Simulation summary

BeIrFe2 in F-43m
functional: r2SCAN
net spin moment: 1.48 Bohr magnetons per atom

Al3Mn4Mo3Sc2C6 in P-62m
functional: r2SCAN
volumetric mass density: 5.79 g/cc
decomposition energy (negative if stable): 34 meV/atom
E_coh: 5.55 eV per atom
N(EF): 0.38 per eV per atom

Ge2IrO6 in P-421m
functional: r2SCAN
volume per atom: 9.8 A^3/atom

SnPdNi2O5 in Pmm2
functional: r²SCAN+U+rVV10
volumetric mass density: 6.72 g/cc
decomposition energy (negative if stable): 308 meV/atom
N(EF): 0.24 per eV per atom

TiBaAs2 in Cmce
functional: r2SCAN
volumetric mass density: 4.62 g/cc
decomposition energy (negative if stable): 110 meV/atom
E_coh: 4.21 eV per atom
N(EF): 0.06 per eV per atom

GeN in Pnnm
functional: r2SCAN
calculated energy gap: 1.28 eV

YCoC in P42/mmc
functional: PBEsol
enthalpy of formation: -0.35 eV per atom

MgCo3Zn2 in P6/mmm
functional: r2SCAN
maximum local moment m_max: 1.77 μ_B
magnetization: 0.67 T
magnitude of the spin polarisation P at the Fermi energy: 49 %
lowest energy among non-FM spin configurations, referenced to FM: 35 meV per magnetic atom

CdZn4Te5 in I-4
functional: r2SCAN
incompressibility: 48 GPa

Sn2Hg3Ag4Se9 in P1
functional: G0W0 from HSE06
min. Eg^dir (G0W0, HSE06 start): 1.26 eV
Eg^dir − Eg (HSE06+G0W0): 0.00 eV

LuEr2C2 in P21/m
functional: r2SCAN
volume per atom: 19.1 A^3/atom

IrScS3 in P-1
functional: r2SCAN
net spin moment: 0.00 Bohr magnetons per atom

NbGaO2 in C2/m
functional: the learned potential PET-MAD, at its own relaxed structure and not DFT's
volume V after geometry optimisation with a machine-learned force field: 14.67 A^3/atom
formation energy from a machine learning potential at its own optimized geometries: -1.909 eV per atom
ML-potential decomposition energy (negative if stable, all structures relaxed with the same potential): 189 meV/atom

Sc2LaN3 in C2/m
functional: r2SCAN
calculated energy gap: 0.45 eV

SnSc2Te5 in Cm, NM calculation
functional: r²SCAN+rVV10
volumetric mass density: 5.70 g/cc
E_coh: 4.01 eV per atom
N(EF): 0.144 per eV per atom

IrCr2Se5 in Pm
functional: r²SCAN+rVV10
volume per atom: 20.0 A^3/atom

Mo3VMgN6 in P6322
functional: r2SCAN
incompressibility: 259 GPa

Co3Ta2Si in P63/mmc
functional: r2SCAN
incompressibility: 266 GPa

phosphorus pentabromide in F-43m
functional: diffusion Monte Carlo on cohesion (with LDA's fixed nodes, against r²SCAN)
diffusion Monte Carlo correction to the cohesive energy: -0.08 eV per atom

InGeSi in Cmcm
functional: r2SCAN
enthalpy of formation: 0.03 eV per atom

Bi2(SO4)3 in C2/c
functional: r²SCAN+rVV10
enthalpy of formation: -1.52 eV per atom
experimental value: Bi2(SO4)3 (phase not stated): formation enthalpy = -2544.3 kJ/mol (298 K)

silica in I-42d
functional: HSE06
calculated energy gap: 7.72 eV
experimental value: SiO2 (phase not stated): band gap = 8.6 eV (bulk)

Cr4ZnN3 in C2/m
functional: r2SCAN
maximum local moment m_max: 2.36 μ_B
magnetization: 0.00 T
magnitude of the spin polarisation P at the Fermi energy: 0.00 %
lowest energy among non-FM spin configurations, referenced to FM: -220 meV per magnetic atom

Fe2FrCl7 in R-3m
functional: r²SCAN+U
enthalpy of formation: -1.03 eV per atom

AlTaFe2(100) surface in Cm
functional: r2SCAN
surface formation energy: 2.54 J/m²

Ba5B3O9Cl in C2221
functional: r2SCAN
incompressibility: 68 GPa

Fe2CuRbSe4 in P31
functional: HSEsol
maximum local moment m_max: 3.67 μ_B
magnetization: 0.00 T

GaW2 in Cmcm
functional: r2SCAN
volumetric mass density: 14.71 g/cc
E_coh: 6.08 eV per atom
N(EF): 0.325 per eV per atom

ZnP2S6 in I-42d
functional: r2SCAN
shear modulus: 18 GPa
Young's modulus (Y): 43 GPa

Bi2PbAg2Te2 in R-3m
functional: r²SCANh
volume per atom: 33.6 A^3/atom

Al5Mn2 in P63/mmc
functional: r2SCAN
shear modulus: 74 GPa
Young's modulus (Y): 180 GPa

MgY2O4 in P21/m
functional: r2SCAN
net spin moment: 0.00 Bohr magnetons per atom